First-principles data

## Li2CdGeTe4 (I-42m)
r2SCAN meta-GGA results
mh* (harmonic average over directions): 0.369 m_e

## Cd5 Hg3 S7 Se1 (P3m1), at the lattice parameters of Hg3Zn5S7Se
GLLB-SC results
mh* (harmonic average over directions): 0.305 m_e